DFT results

We ran HSE06 on substitutional calcium on the magnesium site in magnesium manganese oxide Mg2MnO3 (C2/m, #12) (1 of 8 replaced) and found that its ΔE_sub is 0.34 eV.